DFT results

- Ba2TaNO3 [Cmcm, no. 63]: HSE06 density 7.582 g/cm³, mean distance to the nearest neighbour 2.230 Å, lattice constant a 13.35 Å, lattice constant b 5.848 Å, lattice constant c 5.810 Å, mean distance from the Ba site to its 8 nearest neighbours 2.830 Å
- BaSr4N2S2 [C2/m, no. 12]: PBEsol hole mass (harmonic mean over directions) 1.803 m_e, shear modulus (Hill average) 24.60 GPa, Young's modulus (Hill average) 63.59 GPa, highest zone-centre vibration of the computed cell 375.8 cm⁻¹, energy of mixing from Sr5N2S2 and Ba5N2S2 in the C2/m structure 5.985 meV/atom, Poisson's ratio (Hill average) 0.293